Ga6Te3Se2S, sheet by PET-OMat-S (machine-learned potential) (remark: doubtful: the cell and its end members may not have kept one structure) → mixing enthalpy ΔH_mix with respect to Ga2TeSe and Ga2TeS in the same 2D structure -1.427 meV atom⁻¹
Ga6Te3SeS2, two-dimensional crystal by PET-OMat-S (machine-learned potential) (remark: doubtful: the cell and its end members may not have kept one structure) → mixing enthalpy ΔH_mix with respect to Ga2TeSe and Ga2TeS in the same 2D structure -1.294 meV atom⁻¹